Computed values

| crystal | case | method | remark | result |
|---|---|---|---|---|
| amorphous 2:1:3 indium-gallium-zinc oxide | O atom (bonded to 1 In and 3 Zn; 3.33 Å from the defect) at an O vacancy (charge 0; the missing O was bonded to 1 In, 1 Ga and 2 Zn; nearest metals Zn at 1.6 Å, Zn at 1.6 Å, In at 2.0 Å, Ga at 2.3 Å and Zn at 3.3 Å) | r²SCAN | such values missed their lab check; a learned potential made the glass | quadrupole coupling C_Q of ¹⁷O 2.93 MHz; field-gradient asymmetry η 0.39 |
| amorphous gallium zinc oxide with an atomic Ga:Zn ratio of 1:2 | O atom (of a hydroxyl; neighbours Zn at 2.06 Å (which has 4 O), Zn at 2.08 Å (4 O), Zn at 2.08 Å (4 O); H at 0.968 Å; 0.97 Å from the defect) at interstitial H (charge -1; as a hydroxyl; nearest metals Zn at 2.4 Å, Zn at 2.6 Å, Zn at 2.6 Å, Zn at 2.6 Å and Zn at 2.7 Å) | r²SCAN | such values missed their lab check; a learned potential made the glass; metals trap two of the electrons, and in HSE06 such forms are almost never as stable as charge +1; includes a lasting rearrangement of the glass | quadrupole coupling C_Q of ¹⁷O -6.77 MHz; field-gradient asymmetry η 0.51 |
| a-InGaZnO₄ cooled at a rate of 3 × 10¹² K/s | O atom (bonded to 3 In and 1 Zn; 2.98 Å from the defect) at an O vacancy with one H 2.9 Å away (charge -1; as H on metal; the missing O was bonded to 3 In; the metals nearest to the vacant site are In at 1.9 Å, In at 1.9 Å, In at 2.0 Å, Zn at 2.9 Å and Ga at 3.5 Å) | HSE06 on r2SCAN geometries | such values missed their lab check; a learned potential made the glass; metals trap two of the electrons, and in HSE06 such forms are almost never as stable as charge +1; includes a lasting rearrangement of the glass | quadrupole coupling C_Q of ¹⁷O -3.59 MHz |
| amorphous indium zinc oxide with an atomic In:Zn ratio of 1:2 | O atom (bonded to 2 In and 2 Zn; to 2 In and 1 Zn without the defect; 3.73 Å from the defect) at an O vacancy holding one H (charge -1; as H on metal; the missing O was bonded to 2 In and 2 Zn; nearest metals In at 1.9 Å, Zn at 2.1 Å, Zn at 2.1 Å, In at 2.2 Å and Zn at 3.5 Å) | HSE06 on r2SCAN geometries | such values missed their lab check; a learned potential made the glass; it may ionize in a larger cell; metals trap two of the electrons, and in HSE06 such forms are almost never as stable as charge +1 | quadrupole coupling C_Q of ¹⁷O 3.11 MHz |
| amorphous 3:2:1 indium-gallium-zinc oxide | O atom (bonded to 2 In and 2 Zn; 3.43 Å from the defect) at an O vacancy (charge +2; the missing O was bonded to 1 In, 2 Ga and 1 Zn; nearest metals Zn at 2.4 Å, Ga at 2.5 Å, In at 2.8 Å, Ga at 2.9 Å and Ga at 3.5 Å) | LAK on r2SCAN geometries | such values missed their lab check; a learned potential made the glass; the sign means little, as η is near 1 | quadrupole coupling C_Q of ¹⁷O 2.74 MHz |
| amorphous 2:3:1 indium-gallium-zinc oxide | O atom (bonded to 2 Ga and 1 Zn; to 2 Ga without the defect; 3.92 Å from the defect) at an O vacancy (charge +2; the missing O was bonded to 2 In, 1 Ga and 1 Zn; nearest metals In at 2.0 Å, Zn at 2.0 Å, In at 2.4 Å, Ga at 2.6 Å and Ga at 3.6 Å) | HSE06 on r2SCAN geometries | such values missed their lab check; a learned potential made the glass | quadrupole coupling C_Q of ¹⁷O -6.64 MHz |
| amorphous 1:4:1 indium-gallium-zinc oxide | O atom (bonded to 2 In and 2 Ga; 3.69 Å from the defect) at interstitial H (charge -1; as a hydroxyl; nearest metals Ga at 2.2 Å, Ga at 2.7 Å, Ga at 2.7 Å, Ga at 2.8 Å and In at 3.0 Å) | HSE06 on r2SCAN geometries | such values missed their lab check; a learned potential made the glass; metals trap two of the electrons, and in HSE06 such forms are almost never as stable as charge +1; includes a lasting rearrangement of the glass | quadrupole coupling C_Q of ¹⁷O 4.44 MHz |
| amorphous 1:3:6 indium-gallium-zinc oxide | O atom (of a hydroxyl; neighbours Zn at 1.96 Å (which has 5 O), Ga at 2.07 Å (4 O), Zn at 2.09 Å (4 O); H at 0.995 Å; 1.0 Å from the defect) at interstitial H (charge -1; as a hydroxyl; nearest metals Zn at 2.4 Å, In at 2.6 Å, Ga at 2.6 Å, Ga at 2.6 Å and Zn at 2.7 Å) | r²SCAN | such values missed their lab check; a learned potential made the glass; metals trap two of the electrons, and in HSE06 such forms are almost never as stable as charge +1 | quadrupole coupling C_Q of ¹⁷O -3.55 MHz; field-gradient asymmetry η 0.21 |